Computed values

When NbPtAu (space group Cmcm) is calculated with optB88-vdW (remark: doubtful: it includes the strain energy of another functional's geometry), the formation energy per atom is -0.4 eV per atom.